crystal & space group & method & bulk modulus K [GPa] & observed \\
\hline
trigonal Zn$_{2}$SeTe & P3m1 & DFT (LDA) & 61 & - \\
coloradoite (HgTe) & - & PET-MAD-S 1.6 (machine-learned potential) & 37 & bulk modulus 43 GPa (zincblende) \\
cubic Na & Im$\bar{3}$m & DFT-r2SCAN & 8 & bulk modulus 6.3 GPa (299 K, direct isothermal compression) \\
trigonal Te & P3121 & PBE+D3(BJ) & 35 & bulk modulus 23 GPa (298 K, isothermal) \\
cubic Sr$_{4}$Se$_{3}$S & Pm$\bar{3}$m & r2SCAN+D3(BJ) & 49 & - \\
orthorhombic In$_{5}$Sb$_{4}$Bi & Imm2 & DFT-PBEsol & 41 & - \\
orthorhombic PdAuSn$_{8}$ & C222 & PET-OMAD-S (machine-learned potential) & 61 & - \\
spinel CdCr$_{2}$S$_{4}$ & - & DFT-PBE & 82 & - \\
Ga2AlNP2 & Imm2 & DFT-PBEsol & 107 & - \\
CsK3F4 & Pm-3m & PET-MAD-S 1.6 (machine-learned potential) & 33 & - \\
orthorhombic InGa$_{4}$P$_{2}$Sb$_{3}$ & Imm2 & PET-MAD-S 1.6 (machine-learned potential) & 56 & - \\
monoclinic NbMo$_{2}$S$_{6}$ & Cm & GFN1-xTB (tight binding) & 50 & - \\
Ta8CoNi3 & P422 & EAM (force field) & 164 & - \\
PdNiSi & Amm2 & DFT-PBEsol & 188 & - \\
trigonal WMoN$_{2}$ & P3m1 & SevenNet-l3i5 (machine-learned potential) & 385 & - \\
TiSiC2 & P3m1 & PET-OMat-S (machine-learned potential) & 174 & - \\